With HSE06, we obtain for Cu on Zn's site next to N on O's site in wurtzite ZnO (space group P63mc) (charge -1, spin 1/2, about C3v symmetry, nucleus: Zn with 1 N at 1.92 Å and 3 O at 2.01 to 2.03 Å, 3.09 Å from the atom with the most spin, mean of 3 alike) (remark: the isotropic part lacks core polarization) a ⁶⁷Zn A-tensor principal value closest to zero of -4.22 MHz, a zinc-67 hyperfine interaction along the principal axis of intermediate coupling strength of -5.12 MHz and a largest-magnitude principal value of the ⁶⁷Zn hyperfine tensor of -7.03 MHz.